DFT results

compound  symmetry  system  method  D(E) averaged from about 0.2 eV below to about 0.2 eV above E$_F$ [states/eV per atom]
TaW$_6$ (001)  No. 12  14.0 Å film  GGA-PBEsol  0.580